Calculated properties

crystal; symmetry; theory; result
BaPb2Cl6; P-31m; HSEsol; "calculated smallest valence-to-conduction band separation at the same k-point 4.43 eV; calculated E_gap with SO coupling 3.83 eV; ρ 4.15 g cm⁻³; energy relative to the most stable decomposition products 62 meV atom⁻¹"
Ba2Cd3Al; Cm; r2SCAN+rVV10; "ρ 5.84 g cm⁻³; cohesive energy 2.37 eV per atom; density of states at the Fermi energy 0.587 per eV per atom"